We ran PBE on an isolated sheet of zirconium disulphide and found that its E_vac − E_CBM is 5.88 eV.